Crystal, Symmetry, Case, Functional, Remark, top zone-centre optical mode [cm^-1]
Nb8Al, C2/m, -, SevenNet-0 (machine-learned potential), without LO-TO splitting, 251
La4In2O, I4/mmm, -, PBEsol, without LO-TO splitting, 343
Sc2B3N5, I-4m2, -, PBEsol, without LO-TO splitting, 1016
Ta6C, P-31m, -, HSE06, without LO-TO splitting, 739
NbWMn4, P-3m1, -, PBEsol, without LO-TO splitting, 320
Ti2Nb5, C2/m, -, MACE-MPA-0 (machine-learned potential), without LO-TO splitting, 184
KIn3As2Se2, P-4m2, -, PBEsol, without LO-TO splitting, 225
TaTiPt2, P4/mmm, -, PET-OMat-S (machine-learned potential), without LO-TO splitting, 181
C4H6I2N2Zn, Cmcm, at 4 GPa, rVV10, without LO-TO splitting, 3129
FePdAl2, P4/mmm, same cell size and shape as FeNiAl2, r2SCAN, without LO-TO splitting, 516
Zr2Pd2InBi, I-42d, -, PBEsol, without LO-TO splitting, 201
PtCuPTe2, Cmc2_1, -, PBEsol, without LO-TO splitting, 351
CdSbSe2I, C2/m, -, SevenNet-0 (machine-learned potential), without LO-TO splitting, 198
CoNiAl2, Fm-3m, -, EAM (force field), without LO-TO splitting, 283
Mo3Pt2, P6_3/mmc, -, SevenNet-0 (machine-learned potential), without LO-TO splitting, 241
Pd6Co, C2/m, -, EAM (force field), without LO-TO splitting, 213